Formula, Symmetry, Case, Theory, Remark, Result
LaTeO4F, C2/m, "neutral Te monovacancy, 28 atoms per supercell", r2SCAN+D4, -, net spin moment of the cell 2 μB; largest spin moment on one atom 0.861 μB
SrRuP, P4/nmm, -, DFT-PBEsol, -, lowest optical phonon at the zone centre (negative if imaginary) 85.93 cm⁻¹
corundum-type gallium(III) oxide, -, "Li substitutional on Ga, 1-in-16 replacement", DFT-r2SCAN, -, lattice constant a 4.983 Å; lattice constant c 13.54 Å; mean distance from the doped site to its 6 nearest neighbours 2.098 Å; change in volume per atom 0.629 %
Hf6RuGa2, P-62m, "neutral Hf vacancy (14-fold site), 27-atom cell, from the pure elements", mBEEF, doubtful: it includes the strain energy of another functional's geometry, formation energy 3.05 eV
GaCu3La2, Fmmm, "neutral La-on-Ga antisite defect, 36 atoms per supercell", DFT (LDA), -, density of states within about 0.4 eV of the Fermi level 0.852 states/eV per atom
ordered AgInTe0.5S1.5, C2, -, DFT-r2SCAN, -, mean distance from Te to its 4 nearest neighbours 2.781 Å; mean distance from S to its 4 nearest neighbours 2.535 Å
TaAt4, C2/m, "Nb substitutional on Ta, Nb doping level: 12.5%", TPSSh, -, computed widest gap near the Fermi level 0.605 eV; computed gap between filled and empty levels 0.605 eV
ZnTiIn2N, P4/mmm, -, BEEF-vdW, -, density of states within about 0.4 eV of the Fermi level 0.857 states/eV per atom
RhIr2 (001) surface, I41/amd, 17.2 Å thick layer, optB86b-vdW, -, work function 5.55 eV
Co7Ti2 (001) surface, Fmmm, 11.6 Å thick layer, PBEsol+DMFT, -, largest lasting moment of a d shell in the paramagnet 0.777 μB; largest instantaneous moment of a d shell 1.636 μB; mass enhancement of the quasiparticles 1.927
AgS2, Pa-3, "(001) surface, 9.2 Å film", HISS+SOC, -, density of states within about 0.2 eV of the Fermi level 0.466 states/eV per atom
Al2Cu4Rh4Nb3Ti3, Fmm2, -, PET-OMAD-S (machine-learned potential), -, formation energy -0.33 eV/atom
beta-niobium subcarbide, -, "In substitutional on Nb, 1-in-18 replacement", SCAN+rVV10, -, density of states within about 0.4 eV of the Fermi level 0.447 states/eV per atom
Mo2Si3C5, Cm, "neutral H interstitial defect, 30 atoms per supercell", PBEsol+DMFT, -, largest lasting moment of a d shell in the paramagnet 0.185 μB; largest instantaneous moment of a d shell 1.760 μB
Co3PtNi2, I41/amd, -, PET-OMat-S (machine-learned potential), -, lowest optical phonon at the zone centre (negative if imaginary) 84.07 cm⁻¹
MgZn2O3, Cc, "(010) surface, 4.8 Å film", BEEF-vdW, -, ionization potential 5.68 eV
ordered Rb0.8K0.2F, I4/mmm, -, HISS+SOC, -, computed smallest direct gap 8.661 eV
CaPtAl4, Cmcm, "(110) surface, 12.1 Å film", r2SCAN+SOC, "doubtful: the cells may differ in a second way, such as a distortion that only some of them made, so their differences needn't come from the stated change", work function 3.63 eV
Ti2ZrSe6, -, isolated sheet, DFT-r2SCAN, -, ionization potential 5.55 eV
Tl2Li5, R-3m, "neutral Li monovacancy (site 2 of 3), 28 atoms per supercell", DFT-r2SCAN, -, mean outward shift of the defect site's first shell of neighbours -0.051 Å; largest shift of a host atom 0.242 Å
AgPdS4, P2/c, -, vdW-DF-cx, -, computed band gap 0.00 eV
chalcopyrite BeGeAs2, -, -, DFT-PBEsol, -, computed smallest direct gap 0.967 eV
PtSSe, C2/m, "sheet, 2 layers", BEEF-vdW, -, electron affinity 4.88 eV
BeNaAs, P63/mmc, "Pb substitutional on Na, 1-in-8 replacement", DFT-HSE06, -, computed widest gap near the Fermi level 1.148 eV; computed gap between filled and empty levels 0.000 eV; net spin moment of the cell 1 μB; largest spin moment on one atom 0.164 μB